DFT results

Formula  Symmetry  Case  measured  Method  Remark  Result
NaLiNb2O6  R3  -  -  r²SCAN  -  elastic modulus C44 25.57 GPa; Poisson's ratio (Voigt–Reuss–Hill average) 0.294; aggregate compressional wave velocity VP 5.739 km/s; transverse elastic wave velocity in the polycrystal 3.100 km/s; elastic-constant Debye temperature TD 450.3 K
Hf2Zr2P4I3Cl  -  sheet  -  PBEsol  -  mean nearest-neighbour (NN) spacing 2.628 Å; vertical distance between the top and bottom atoms 3.580 Å; a-axis length 7.635 Å; unit-cell parameter b 13.50 Å; avg. distance from Cl to its 3 NNs 2.720 Å; avg. distance from I to its 3 NNs 3.025 Å
gamma-InSe  R3m  As_{Se} center (site 1 of 2), 1 out of 14  -  PBE+D3(BJ)  -  a-axis length 4.063 Å; unit-cell parameter c 24.45 Å; average distance from the dopant site to its 3 nearest neighbors 2.617 Å; volume change per atom -0.519 %
Sb4SeTe5  P-1  neutral Te vacancy (site 1 of 3), 30-atom cell, from the pure elements  -  r²SCAN+rVV10  doubtful: it includes the strain energy of another functional's geometry  formation energy 1.45 eV
Li2AuCd  Fm-3m  -  -  PBEsol  -  density of states within about 0.4 eV of the Fermi energy 0.292 states/eV per atom
Sc3GaN4  P4/mmm  -  -  r²SCAN  -  a-axis length 3.151 Å; unit-cell parameter c 8.835 Å
BiSbTe3  -  sheet  -  PBE+D3(BJ)  -  VBM depth below vacuum 5.21 eV
Bi2Br3I3  Cm  -  -  PBE  doubtful: it includes the strain energy of another functional's geometry  formation energy per atom -0.77 eV per atom
Cu2InGaO4  Pmma  Pb substituting for Ga, 1 in 4  -  r²SCAN  -  a-axis length 11.53 Å; unit-cell parameter b 3.226 Å; unit-cell parameter c 5.559 Å; average distance from the dopant site to its 6 nearest neighbors 2.299 Å; volume change per atom 5.295 %
alpha-BeO  -  neutral V_{Be} center, 36-atom supercell at +2.4% (0001) epitaxial strain  -  PW91  -  total spin magnetic moment of the cell 2 μ_B; highest spin moment of any atom 0.241 μ_B
alpha-quartz SiO2  P3221  (0001) surface, 10.9 Å film  SiO2 (amorphous): electron affinity = 0.9 eV (300 K, approximate)  HSE06@PBE  -  E_vac − E_CBM 4.07 eV
LiGaCl4  C2/m  2D sheet, 2L  -  r²SCAN+rVV10  -  VBM depth below vacuum 8.12 eV
SnGeS4  I4_1/a  -  -  PBE+D3(BJ)  doubtful  static relative permittivity 10.5
scheelite ZrGeO4(001)  -  7.9-Å-thick slab  -  HSE06@PBE  -  calculated Eg 5.80 eV
L12 Ag3Au  Pm-3m  -  -  PBE  -  density of states within about 0.4 eV of the Fermi energy 0.282 states/eV per atom; free-carrier plasma energy averaged over all directions 8.249 eV; directionally averaged resistivity–mean free path product 9.748 10⁻¹⁶ Ω m²; ΔH_mix from the Fm-3m end members Au and Ag -45.04 meV/atom
GeSc2Te4  I-4m2  -  -  PBE  -  calculated Eg 0.24 eV